Simulation summary

crystal & space group & functional & ΔH_f [eV/atom] \\
\hline
Co3O2(TeO3) & P1 & r2SCAN+U+rVV10 & -1.16 \\
Ga3Br5 & Cmcm & r2SCAN+rVV10 & -0.77 \\
BiSbSe4 & C2/m & r2SCAN+rVV10 & -0.29 \\
BaCuGaP2 & Cccm & r2SCAN meta-GGA & -0.74 \\
LaCmAu2 & Amm2 & r2SCAN meta-GGA & -0.85 \\
Ti3Te2 & I4/mmm & r2SCAN meta-GGA & -0.63 \\
CsRbTl2Fe2Cr2V2O10(PO4)2 & P21/m & r2SCAN+U & -2.19 \\
NiCo2SnO6 & Pc & r2SCAN+U+rVV10 & -1.34 \\